With r2SCAN+rVV10, we obtain for Pnma BaCu2Se2(101) on Fm-3m SrF2(111) a W_sep of 0.62 J m-2, a shortest distance across the interface of 2.39 Å and an interfacial dipole of 1.67 eV.
Calculations on cubic TiIr3(100) on top of cubic PbSe(100) with r2SCAN+rVV10 (remark: this method failed a lab check: work of separation) yield a W_sep of 2.73 J m-2.
With r2SCAN+rVV10, we obtain for cubic LaMg2(100) on top of cubic Ag(100) a W_sep of 1.97 J m-2, a shortest distance across the interface of 2.67 Å and a Φ(LaMg2) − Φ(Ag) of -0.97 eV.
With r2SCAN+rVV10 with HSE06 band edges, we obtain for the tetragonal AlGaAs2(100) [zincblende (110)]/tetragonal La2O2Te(101) heterointerface a valence band lineup (AlGaAs2 measured from La2O2Te) of -1.21 eV and a conduction band lineup (AlGaAs2 measured from La2O2Te) of -2.07 eV.